Computed values

Al_6 cluster on the clean InP(110) surface, most stable configuration found, no reaction with the surface
functional: r2SCAN+rVV10
remark: this method missed its lab check; may include a change of the surface itself; rests on an intact structure that is metastable against reacting with the surface; the flat form isn't level
cluster binding energy per atom vs. separated adatoms on the surface (positive = bound): 0.56 eV
adatom detachment energy (one atom, final state an isolated adatom): 0.79 eV
E/atom above the bulk metal: 0.60 eV
average energy per atom needed to remove all atoms of the cluster from the surface to vacuum as free atoms: 3.14 eV
binding energy relative to separate adsorbed clusters of 4 and 2 atoms (positive if bound): 1.20 eV
binding energy relative to separate adsorbed clusters of 3 and 3 atoms (positive if bound): 1.58 eV

Au 3-atom cluster on dimerized Si(100)-(2×1) carrying a single H on every dimer atom, best structure found, including reacted configurations
functional: rev-vdW-DF2
remark: the same calculation in r2SCAN+rVV10 missed its lab check; it reacts with the surface, and a lower structure may well be missing
cluster binding energy per atom vs. separated adatoms on the surface (positive = bound): 0.41 eV
E/atom above the bulk metal: 0.81 eV
average energy per atom needed to remove all atoms of the cluster from the surface to vacuum as free atoms: 2.56 eV

Ni_6 cluster supported on a WS2 monolayer, most stable configuration found, no reaction with the surface
functional: HSE06+D3(BJ)//r2SCAN+rVV10
remark: the same calculation in r2SCAN+rVV10 missed its lab check; the program warned about an electronic state
cluster binding energy per atom vs. separated adatoms on the surface (positive = bound): 0.14 eV

a 4-atom Sn cluster on bare θ-TaN(0001), ending in Ta, lowest form found, unreacted with the surface
functional: r2SCAN+rVV10
remark: this method missed its lab check; a larger cell may hold a lower, longer shape; the program warned about an electronic state; the slab's magnetism may be an artefact
cluster binding energy per atom vs. separated adatoms on the surface (positive = bound): 0.18 eV
adatom detachment energy (one atom, final state an isolated adatom): 0.19 eV
average energy per atom needed to remove all atoms of the cluster from the surface to vacuum as free atoms: 4.92 eV
binding energy relative to separate adsorbed clusters of 2 and 2 atoms (positive if bound): 0.13 eV

Sn ad-cluster of 5 atoms on Mo(110), most stable configuration found, no reaction with the surface
functional: RPBE
remark: the same calculation in r2SCAN+rVV10 missed its lab check
cluster binding energy per atom vs. separated adatoms on the surface (positive = bound): 0.06 eV
adatom detachment energy (one atom, final state an isolated adatom): -0.06 eV
average energy per atom needed to remove all atoms of the cluster from the surface to vacuum as free atoms: 3.93 eV
binding energy relative to separate adsorbed clusters of 3 and 2 atoms (positive if bound): -0.10 eV

4-atom Ti cluster on bare TiN(111), ending in Ti, most stable configuration found, no reaction with the surface
functional: r2SCAN+rVV10
remark: this method missed its lab check; the slab's magnetism may be an artefact
cluster binding energy per atom vs. separated adatoms on the surface (positive = bound): 0.17 eV
adatom detachment energy (one atom, final state an isolated adatom): 0.35 eV
E/atom above the bulk metal: 0.29 eV
average energy per atom needed to remove all atoms of the cluster from the surface to vacuum as free atoms: 4.58 eV
binding energy relative to separate adsorbed clusters of 2 and 2 atoms (positive if bound): 1.00 eV

a 5-atom Co cluster on bare NiAl(110), lowest form found, unreacted with the surface
functional: RPBE
remark: the same calculation in r2SCAN+rVV10 missed its lab check
cluster binding energy per atom vs. separated adatoms on the surface (positive = bound): 0.43 eV
adatom detachment energy (one atom, final state an isolated adatom): 0.64 eV
E/atom above the bulk metal: 0.98 eV
average energy per atom needed to remove all atoms of the cluster from the surface to vacuum as free atoms: 3.38 eV
binding energy relative to separate adsorbed clusters of 3 and 2 atoms (positive if bound): 1.29 eV

Pd_3 supported on single-layer h-BN, most stable configuration found, no reaction with the surface
functional: rev-vdW-DF2
remark: the same calculation in r2SCAN+rVV10 missed its lab check
cluster binding energy per atom vs. separated adatoms on the surface (positive = bound): 0.57 eV
E/atom above the bulk metal: 2.33 eV
average energy per atom needed to remove all atoms of the cluster from the surface to vacuum as free atoms: 1.69 eV

Au_5 cluster on the clean TaC(100) surface, most stable configuration found, no reaction with the surface
functional: RPBE
remark: the same calculation in r2SCAN+rVV10 missed its lab check; a larger cell may hold a lower, longer shape
cluster binding energy per atom vs. separated adatoms on the surface (positive = bound): 0.18 eV
adatom detachment energy (one atom, final state an isolated adatom): 0.29 eV
E/atom above the bulk metal: 0.20 eV
average energy per atom needed to remove all atoms of the cluster from the surface to vacuum as free atoms: 2.26 eV
binding energy relative to separate adsorbed clusters of 3 and 2 atoms (positive if bound): 0.73 eV

Co ad-cluster of 6 atoms on Ir(111), most stable configuration found, no reaction with the surface
functional: RPBE
remark: the same calculation in r2SCAN+rVV10 missed its lab check; a larger cell may hold a lower, longer shape
cluster binding energy per atom vs. separated adatoms on the surface (positive = bound): 0.43 eV
adatom detachment energy (one atom, final state an isolated adatom): 0.66 eV
E/atom above the bulk metal: 0.50 eV
average energy per atom needed to remove all atoms of the cluster from the surface to vacuum as free atoms: 3.85 eV
binding energy relative to separate adsorbed clusters of 4 and 2 atoms (positive if bound): 1.15 eV
binding energy relative to separate adsorbed clusters of 3 and 3 atoms (positive if bound): 0.69 eV

Rh(111)-supported Rh3 cluster, most stable configuration found, no reaction with the surface
functional: RPBE
remark: the same calculation in r2SCAN+rVV10 missed its lab check
cluster binding energy per atom vs. separated adatoms on the surface (positive = bound): 0.46 eV
adatom detachment energy (one atom, final state an isolated adatom): 0.84 eV
E/atom above the bulk metal: 0.88 eV
average energy per atom needed to remove all atoms of the cluster from the surface to vacuum as free atoms: 4.10 eV

adsorbed Cu4 cluster on fully H-capped 4H-SiC(0001) (one Si–H bond per top-layer Si), most stable configuration found, no reaction with the surface
functional: HSE06+D3(BJ)//r2SCAN+rVV10
remark: the same calculation in r2SCAN+rVV10 missed its lab check; rests on an intact structure that is metastable against reacting with the surface; the heaped form may be barely stable, or a saddle
cluster binding energy per atom vs. separated adatoms on the surface (positive = bound): 1.24 eV
average energy per atom needed to remove all atoms of the cluster from the surface to vacuum as free atoms: 1.70 eV
binding energy relative to separate adsorbed clusters of 2 and 2 atoms (positive if bound): 1.28 eV

a 4-atom Sn cluster on Ru(0001), lowest form found, unreacted with the surface
functional: PBEsol
remark: the same calculation in r2SCAN+rVV10 missed its lab check
cluster binding energy per atom vs. separated adatoms on the surface (positive = bound): 0.19 eV
adatom detachment energy (one atom, final state an isolated adatom): 0.24 eV
binding energy relative to separate adsorbed clusters of 2 and 2 atoms (positive if bound): 0.38 eV

Ag_5 cluster supported on a MoS2 monolayer, most stable configuration found, no reaction with the surface
functional: r2SCAN+rVV10
remark: this method missed its lab check; the program warned about an electronic state
cluster binding energy per atom vs. separated adatoms on the surface (positive = bound): 0.95 eV
adatom detachment energy (one atom, final state an isolated adatom): 1.29 eV
E/atom above the bulk metal: 1.36 eV
average energy per atom needed to remove all atoms of the cluster from the surface to vacuum as free atoms: 1.81 eV
binding energy relative to separate adsorbed clusters of 3 and 2 atoms (positive if bound): 1.55 eV

a 3-atom Rh cluster on α-cristobalite SiO2(101) with 4.9 Cl per nm², lowest form found, unreacted with the surface
functional: r2SCAN+rVV10
remark: this method missed its lab check; rests on an intact structure that is metastable against reacting with the surface; the heaped form may be barely stable, or a saddle
cluster binding energy per atom vs. separated adatoms on the surface (positive = bound): 0.86 eV
adatom detachment energy (one atom, final state an isolated adatom): 1.61 eV
E/atom above the bulk metal: 3.49 eV
average energy per atom needed to remove all atoms of the cluster from the surface to vacuum as free atoms: 2.30 eV

Rh ad-cluster of 5 atoms on Ag(111), most stable configuration found, no reaction with the surface
functional: r2SCAN+rVV10
remark: this method missed its lab check
cluster binding energy per atom vs. separated adatoms on the surface (positive = bound): 1.28 eV
adatom detachment energy (one atom, final state an isolated adatom): 1.66 eV
E/atom above the bulk metal: 1.73 eV
average energy per atom needed to remove all atoms of the cluster from the surface to vacuum as free atoms: 4.06 eV
binding energy relative to separate adsorbed clusters of 3 and 2 atoms (positive if bound): 2.07 eV